hybrid DFT (HSE06) predicts that RaB$_{2}$S$_{4}$ (I422, #97) has a calculated bandgap of 3.60 eV.
DFT (r2SCAN) gives Rb$_{3}$Nb$_{3}$O$_{6}$(BO$_{3}$)$_{2}$ (P31m, #157) a calculated bandgap of 3.05 eV.
the Bethe-Salpeter equation (on r2SCAN's bands) gives elpasolite Cs$_{2}$KAlF$_{6}$ (gap: HSE06) a lowest singlet exciton binding energy from the Bethe–Salpeter equation of 1.413 eV, an energy of the first bright exciton relative to the lowest singlet exciton of 265 meV, a total oscillator strength f$_{tot}$ of the first bright exciton of 15.24 per nm³, a first bright exciton's oscillator strength in its most strongly absorbed polarisation of 15.2 per nm³ and a singlet–triplet energy gap ΔE$_{ST}$ of 226.1 meV.
DFT (PBEsol) gives CsRh$_{2}$As$_{2}$ (I4/mmm, #139) a resistivity ρ at 300 K of 22.3 micro-ohm cm.
r2SCAN+rVV10 with independent particles and HSE06's gap, at long wavelengths gives AlPSe$_{4}$ (I222, #23) an IPA birefringence Δn(0) in the static limit of 0.218 and an index of refraction n(λ → ∞) at the independent-particle level of 2.32.
r2SCAN, of the electrons alone, at long wavelengths predicts that LiClO$_{4}$ (Pnma, #62) has a RI of 1.520 and a refractive index anisotropy (Δn) of 0.004.
DFT (r2SCAN) predicts that AgHgPS$_{4}$ (Pc, #7) has a formation energy per atom of -0.26 eV per atom.
r2SCAN+rVV10 predicts that VSbO$_{4}$ (P2$_{1}$/m, #11) has a lowest Γ-point optical vibrational wavenumber of 45 cm-1, a max. Gamma-point phonon frequency (incl. LO/TO splitting) of 974 cm-1 and a lowest principal static relative permittivity of 6.34.
DFT (PBEsol) gives NbPtAu (Pmmn, #59) a net magnetic moment μ of 0.00 μB per atom.
r2SCAN+rVV10 gives Nb2Mo2O11 (C2) a formation energy per atom of -2.46 eV per atom.
r2SCAN+rVV10 predicts that Cu$_{6}$W$_{5}$S$_{10}$Br$_{6}$ (Cm, #8) has a formation energy per atom of -0.63 eV per atom.
DFT (r2SCAN) predicts that Hf$_{2}$CuH$_{3}$ (P4/nmm, #129) has a net magnetic moment μ of 0.00 μB per atom.